Compound	Space group	Theory	Result
Sr2Pt3Ge	R-3m	r²SCAN	average QTAIM charge of Sr 1.35 e; average QTAIM charge of Pt -0.91 e; average QTAIM charge of Ge 0.03 e
HfCoSi (hafnium cobalt silicide)	Pnma	r²SCAN	average QTAIM charge of Hf 1.61 e; average QTAIM charge of Co -0.75 e; average QTAIM charge of Si -0.86 e